With SevenNet-l3i5 (machine-learned potential), we obtain for open-framework Si (Si24) [Cmcm, no. 63] (-0.8% uniaxial strain along [010]) a wavenumber of the lowest-lying optical phonon at the Brillouin zone centre (negative if imaginary) of 57.04 1/cm.

Calculations on ZnCd$_3$O$_4$ [P-43m, no. 215] (-0.5% biaxial strain in the (110) plane) with HSE06 hybrid DFT yield a wavenumber of the lowest-lying optical phonon at the Brillouin zone centre (negative if imaginary) of 82.57 1/cm.

Calculations on Ti$_3$Te [Pm-3n, no. 223] with r2SCAN meta-GGA yield a ΔH$_f$ of -0.39 eV/atom.

With PET-OMAD-S (machine-learned potential), we obtain for InB$_3$N$_4$ [P-43m, no. 215] a ΔH$_f$ of -0.34 eV/atom.

Calculations on TlSrCsCl$_6$ [P312, no. 149] with DFT-LDA (remark: doubtful: it includes the strain energy of another functional's geometry) yield a ΔH$_f$ of -1.76 eV/atom.

With HSE06 hybrid DFT, we obtain for inverse perovskite SnSr$_3$O a calculated minimum vertical band gap of 0.218 eV.

Calculations on Cu2TaNbO6 (copper tantalum niobium oxide) [C2/m] with HSE06 hybrid DFT yield a calculated band gap of 2.62 eV.

Calculations on BeO [I4/m, no. 87] (+3% biaxial strain in the (001) plane) with Tersoff (force field) yield a strain energy E$_s$ of 17.66 meV per atom and an average in-plane stress (tensile positive) of 9.503 GPa.

Calculations on ZnHgMgS$_3$ [P3m1, no. 156] with PET-OMAD-S+D3(BJ) (machine-learned potential) yield a bulk modulus B of 67 GPa.

Calculations on Al$_2$Zn$_2$CaSe$_6$ [P1, no. 1] with MS1 yield a conduction-band effective mass of 0.26 mₑ.

Calculations on Zn5SeS3Te [Cm] with HSE06 hybrid DFT yield a calculated band gap of 2.11 eV.

Calculations on MnSTe [F-43m, no. 216] with r2SCAN meta-GGA (remark: without LO-TO splitting) yield an ω$_{max}$(Γ) of 476 1/cm.

With HSE12s, we obtain for Hf2Sn2Te3S5 [P1] (remark: doubtful: it includes the strain energy of another functional's geometry) a ΔE$_{mix}$ vs. C2/m HfSnS$_4$ and C2/m HfSnTe$_4$ of 7.706 meV per atom.

With HSE06 hybrid DFT, we obtain for ZnCdMgS$_3$ [Imm2, no. 44] a calculated band gap of 3.07 eV.

Calculations on BaPdO3 [C2/m] with DFT-LDA yield a calculated minimum vertical band gap of 1.647 eV.

Calculations on Rh$_2$FeTi$_3$ [P4/mmm, no. 123] (on the lattice of Zr3FeRh2) with PBEsol+SOC yield a D(E) averaged from about 0.2 eV below to about 0.2 eV above E$_F$ of 1.105 states/eV per atom, a maximum local spin moment of 1.690 Bohr magnetons and a magnitude of the largest atomic orbital magnetic moment of 0.037 Bohr magnetons.

Calculations on Nb$_5$TaN$_6$ [R32, no. 155] with SevenNet-l3i5 (machine-learned potential) yield a Voigt–Reuss–Hill shear modulus of 184.0 GPa, a VRH Young's modulus of 467.2 GPa, a C11 of 550.2 GPa, a C12 of 252.1 GPa, a C13 of 155.2 GPa and a C33 of 832.5 GPa.

Calculations on Zn$_3$NiLi$_4$ [P4/mmm, no. 123] with DFT (PBEsol) yield a V/N of 13.1 Å^3/atom.

With MACE-MPA-0 (machine-learned potential), we obtain for AgTlS [P-6m2] a ΔH$_f$ of -0.21 eV/atom. Experiment gives AgTlS (phase not stated) a formation enthalpy of -73.3 kJ/mol (298 K, EMF).

Calculations on NaIrS2 [P-3m1] with DFT (PBEsol) yield a bulk modulus B of 78 GPa.

With WC, we obtain for Ag$_2$NaPoF [P4/mmm, no. 123] a D(E) averaged from about 0.4 eV below to about 0.4 eV above E$_F$ of 0.147 states/eV per atom.

With r2SCAN meta-GGA, we obtain for FeRh2In [P4/mmm] (at 12 GPa) a relative volume change of -5.488 %.

With r2SCAN meta-GGA, we obtain for HfSi$_2$GeO$_8$ [Cmm2, no. 35] (at 1.5 GPa) a unit cell dimension a of 6.100 Å, a unit-cell parameter b of 6.311 Å, a cell parameter along the c axis of 5.777 Å, a volumetric mass density of 6.500 g/cm3, a nearest-neighbor distance averaged over all atoms of 1.814 Å and a minimum first-shell coordination distance d$_{min}$ of Si of 1.758 Å.

Calculations on Zr$_3$SnSTe$_7$ [P3m1, no. 156] (-3.6% biaxial strain in the (0001) plane, other dimensions held) with M06-SX yield a calculated band gap of 0.00 eV.